DFT results

clean Mo(110), tricarbonyl(2,3-dimethylbutadiene)ruthenium adsorbed, 1.12 nm² supercell by r2SCAN+rVV10 -> minimum interatomic distance between C of the adsorbed molecule and Mo of the substrate surface 2.17 Å, minimum interatomic distance between O of the adsorbed molecule and Mo of the substrate surface 2.15 Å, largest relative C–O bond length change (elongation) in the adsorbed molecule 17 %, net QTAIM (Bader) charge of the adsorbed species -3.00 e